## H-transfer step from adsorbed CNC(CH3)NC to the Ru(0001) surface, CNC(CH3)NC* → CNC(CH2)NC* + H*
harmonic transition-state theory on RPBE//rev-vdW-DF2 results
lg(k_fwd/s⁻¹) at 200 °C: -2.4
lg(k_fwd/s⁻¹) at 300 °C: 0.1
lg(k_fwd/s⁻¹) at 400 °C: 1.8
common logarithm of the rate constant of the back reaction in s⁻¹ per site, at 300 °C and unit coverages: 6.9

## acetylacetone dissociation (Hacac* → acac* + H*) on Mo(111), Hacac: acetylacetone (enol), acac: acetylacetonate
harmonic transition-state theory on RPBE//rev-vdW-DF2 results
lg(k_fwd/s⁻¹) at 200 °C: 9.6
lg(k_fwd/s⁻¹) at 300 °C: 10.3
lg(k_fwd/s⁻¹) at 400 °C: 10.8
common logarithm of the rate constant of the back reaction in s⁻¹ per site, at 300 °C and unit coverages: -0.2
log10 γ at 300 °C, γ = reaction probability per gas-surface collision: -2.2

## H-transfer step from adsorbed HCOO to the Ir(111) surface, HCOO* → CO2* + H*
harmonic transition-state theory on optB88-vdW//rev-vdW-DF2 results
remark: the same calculation in rev-vdW-DF2 missed its lab check on barriers
lg(k_fwd/s⁻¹) at 200 °C: 1.4
lg(k_fwd/s⁻¹) at 300 °C: 3.5
lg(k_fwd/s⁻¹) at 400 °C: 4.9
common logarithm of the rate constant of the back reaction in s⁻¹ per site, at 300 °C and unit coverages: 1.2

## reaction of adsorbed AlF with adsorbed H to form adsorbed Al and adsorbed HF on Rh(111)
harmonic transition-state theory on rev-vdW-DF2 results
remark: this method missed its lab check on barriers; only an estimate, as no saddle converged
log10(k_f/s⁻¹) at 200 °C, per site at unit coverages: -11.1
log10(k_f/s⁻¹) at 300 °C, per site at unit coverages: -6.7
log10(k_f/s⁻¹) at 400 °C, per site at unit coverages: -3.6
common logarithm of the rate constant of the back reaction in s⁻¹ per site, at 300 °C and unit coverages: 12.6